Task: estimate the r²SCAN+U, for one domain at 0 K result for O8 Rb2 V3 (P4bm).
Answer: magnitude of the longitudinal piezoelectric coefficient d$_{33}$ along c 9.3 pC/N